DFT results

formula & space group & functional & surface energy γ [J m⁻²] & Φ [eV] \\
\hline
C$_2$Sn$_2$TaV$_2$ & P-3m1, trigonal & PBEsol, for its lowest face & 0.39 & 4.91 \\